DFT results

Mn4Fe3Al intermetallic (space group R-3m, No. 166) was studied in DFT (r2SCAN), where its formation energy equals 0.05 eV/atom.

A neutral Mn vacancy in Heusler Pd2MnAl (space group Fm-3m) was studied in DFT (r2SCAN), where its change of the net moment by a vacancy equals -4.02 μB.